Calculated properties

Crystal & Symmetry & Method & Result \\
\hline
AuSnSb₈ & R-3m & r²SCAN & magnetization M 0.00 Bohr magnetons per atom \\
Ba2MgF6 & I4/mmm & HSE06 & calculated E_gap 8.99 eV \\